Calculated properties

Within Meep, on r2SCAN, Ni2FeS3 [P-62m] (gap: own, wavelength: 193, period: 100, width: 30, height: 150) is found to have an extinction ratio of the wire grid at 193 nm of 32.8 dB and a TM transmittance of the wire-grid polarizer at 193 nm of 26 %.
Pd7Au2O10 [I41] (gap: HSE06, wavelength: 193, period: 100, width: 30, height: 150) was studied in Meep, on r2SCAN, where its extinction ratio of the wire grid at 193 nm equals 27.0 dB and its TM transmittance of the wire-grid polarizer at 193 nm equals 28 %.
La2Pd11Ga3Th4O10 [P4mm] was studied in Meep, on r2SCAN, where its extinction ratio of the wire grid at 193 nm equals 44.2 dB and its TM transmittance of the wire-grid polarizer at 193 nm equals 28 %.
CuCrO4 [Cmcm] was studied in Meep, on r2SCAN+U with the gap of HSE06, where its extinction ratio of the wire grid at 193 nm equals 36.1 dB and its TM transmittance of the wire-grid polarizer at 193 nm equals 27 %.
Within Meep, on r2SCAN with the gap of HSE06, NaBaMgGeN3 [C2/m] is found to have an extinction ratio of the wire grid at 193 nm of 36.7 dB and a TM transmittance of the wire-grid polarizer at 193 nm of 24 %.
monoclinic aluminium niobate [C2/m] was studied in Meep, on r2SCAN with the gap of HSE06, where its extinction ratio of the wire grid at 193 nm equals 34.6 dB and its TM transmittance of the wire-grid polarizer at 193 nm equals 19 %.
Mg3GaN3 [P2/m] (gap: HSE06, wavelength: 193, period: 100, width: 30, height: 150) was studied in Meep, on r2SCAN with the gap of HSE06, where its extinction ratio of the wire grid at 193 nm equals 38.2 dB and its TM transmittance of the wire-grid polarizer at 193 nm equals 25 %.
Within Meep, on r2SCAN with the gap of HSE06, AcRhO3 [Pnma] is found to have an extinction ratio of the wire grid at 193 nm of 36.4 dB and a TM transmittance of the wire-grid polarizer at 193 nm of 28 %.
Within Meep, on r2SCAN+rVV10 with the gap of HSE06, BiSb3Te6 [R-3m] is found to have an extinction ratio of the wire grid at 193 nm of 10.1 dB and a TM transmittance of the wire-grid polarizer at 193 nm of 23 %.
Within Meep, on r2SCAN with the gap of HSE06, GaHfNbO6 [I-4] (gap: HSE06, wavelength: 193, period: 100, width: 30, height: 150) is found to have an extinction ratio of the wire grid at 193 nm of 38.8 dB and a TM transmittance of the wire-grid polarizer at 193 nm of 29 %.
Within Meep, on r2SCAN with the gap of HSE06, Bi2Te3 [R-3m] is found to have an extinction ratio of the wire grid at 193 nm of 9.7 dB and a TM transmittance of the wire-grid polarizer at 193 nm of 25 %.
Mg3Se4 [P-3m1] was studied in Meep, on r2SCAN+rVV10 with the gap of HSE06, where its extinction ratio of the wire grid at 193 nm equals 33.0 dB and its TM transmittance of the wire-grid polarizer at 193 nm equals 22 %.
Within Meep, on r2SCAN, CoRuB2 [Pmn21] is found to have an extinction ratio of the wire grid at 193 nm of 24.4 dB and a TM transmittance of the wire-grid polarizer at 193 nm of 29 %.
GaAlI4 [Pna21] was studied in Meep, on r2SCAN with the gap of HSE06, where its extinction ratio of the wire grid at 193 nm equals 45.3 dB and its TM transmittance of the wire-grid polarizer at 193 nm equals 28 %.
TlGa4Al3I16 [P1] was studied in Meep, on r2SCAN with the gap of HSE06, where its extinction ratio of the wire grid at 193 nm equals 31.5 dB and its TM transmittance of the wire-grid polarizer at 193 nm equals 29 %.
Ba2AgReN4 [P21/m] was studied in Meep, on r2SCAN with the gap of HSE06, where its extinction ratio of the wire grid at 193 nm equals 36.3 dB and its TM transmittance of the wire-grid polarizer at 193 nm equals 27 %.
Within Meep, on r2SCAN, DyMg3Ni8 [R3m] is found to have an extinction ratio of the wire grid at 193 nm of 10.5 dB and a TM transmittance of the wire-grid polarizer at 193 nm of 26 %.
Within Meep, on r2SCAN with the gap of HSE06, KBa11Ru3OsH24O3F [Pm] (gap: HSE06, wavelength: 193, period: 100, width: 30, height: 135) is found to have an extinction ratio of the wire grid at 193 nm of 41.5 dB and a TM transmittance of the wire-grid polarizer at 193 nm of 32 %.
brannerite-type ZnV2O6 [C2/m] (gap: HSE06, wavelength: 193, period: 100, width: 30, height: 150) was studied in Meep, on r2SCAN with the gap of HSE06, where its extinction ratio of the wire grid at 193 nm equals 35.6 dB and its TM transmittance of the wire-grid polarizer at 193 nm equals 28 %.
Within Meep, on r2SCAN with the gap of HSE06, Mg19Zn8N18 [R3m] is found to have an extinction ratio of the wire grid at 193 nm of 35.4 dB and a TM transmittance of the wire-grid polarizer at 193 nm of 27 %.
Within Meep, on r2SCAN with the gap of HSE06, Ga2AlV3O12 [P-1] is found to have an extinction ratio of the wire grid at 193 nm of 43.4 dB and a TM transmittance of the wire-grid polarizer at 193 nm of 28 %.
calcium magnesium nitride [P-3m1] was studied in Meep, on r2SCAN with the gap of HSE06, where its extinction ratio of the wire grid at 193 nm equals 37.6 dB and its TM transmittance of the wire-grid polarizer at 193 nm equals 26 %.
LaBiBr6 [P-6] was studied in Meep, on r2SCAN with the gap of HSE06, where its extinction ratio of the wire grid at 193 nm equals 17.9 dB and its TM transmittance of the wire-grid polarizer at 193 nm equals 33 %.
Ni3Sc12N12H2 [Immm] was studied in Meep, on r2SCAN, where its extinction ratio of the wire grid at 193 nm equals 32.5 dB and its TM transmittance of the wire-grid polarizer at 193 nm equals 27 %.